At the r2SCAN level, CaRuVO6 [#163] shows a VB1–VB2 splitting in the spin channel of the VBM of 0.00 eV. According to r2SCAN+U+rVV10, VBrCl$_{2}$ [P-1] has a VB1–VB2 splitting in the spin channel of the VBM of 0.00 eV. At the r2SCAN+U level, Ba2FeO3F [P4/nmm] shows a VB1–VB2 splitting in the spin channel of the VBM of 0.00 eV. According to r2SCAN+rVV10, OsCsH$_{2}$Br$_{8}$ [P-1] has a VB1–VB2 splitting in the spin channel of the VBM of 0.00 eV. According to r2SCAN+rVV10, NaGdTe2 [R-3m] has a VB1–VB2 splitting in the spin channel of the VBM of 0.00 eV. According to r2SCAN, gadolinium oxyhydride [F-43m] has a VB1–VB2 splitting in the spin channel of the VBM of 0.00 eV. At the r2SCAN+U level, VAcSrO$_{4}$ [I4mm] shows a VB1–VB2 splitting in the spin channel of the VBM of 0.00 eV. At the r2SCAN level, Ba2Rh3O8 [C2/m] shows a VB1–VB2 splitting in the spin channel of the VBM of 0.01 eV. According to r2SCAN+U, MnTe$_{6}$O$_{13}$ [R-3] has a VB1–VB2 splitting in the spin channel of the VBM of 0.00 eV. According to r2SCAN, Rb4LiPu3O12 [Fmm2] has a VB1–VB2 splitting in the spin channel of the VBM of 0.18 eV. According to r2SCAN+U+rVV10, CoMg$_{3}$Br$_{8}$ [R-3m] has a VB1–VB2 splitting in the spin channel of the VBM of 0.13 eV. At the r2SCAN level, RuPuF$_{6}$ [P-1] shows a VB1–VB2 splitting in the spin channel of the VBM of 0.14 eV. At the r2SCAN+U level, TlFeP$_{2}$O$_{8}$ [C2/m] shows a VB1–VB2 splitting in the spin channel of the VBM of 0.04 eV. At the r2SCAN+U level, Ti$_{3}$UBa$_{4}$O$_{12}$ [I4/mmm] shows a VB1–VB2 splitting in the spin channel of the VBM of 1.66 eV. At the r2SCAN+U+rVV10 level, FeCs$_{2}$Cl$_{4}$ [I4/mmm] shows a VB1–VB2 splitting in the spin channel of the VBM of 0.81 eV. At the r2SCAN+U+rVV10 level, FeHBr$_{4}$ [Cc] shows a VB1–VB2 splitting in the spin channel of the VBM of 0.01 eV.